| Crystal | Symmetry | Method | Remark | Highest optical phonon frequency at Γ [cm^-1] |
|---|---|---|---|---|
| LuYSi₂O₇ | C2 | MACE-MPA-0+D3(BJ) (machine-learned potential) | without LO-TO splitting | 1051 |